crystal, symmetry, method, mean separation ⟨d⟩ between cesium and its 2 closest neighbors [Å]
Cs2Pb2STe2, "C2/m, #12", r2SCAN, 3.587
Cs2Cd2SPo2, C2/m, HSE06, 3.440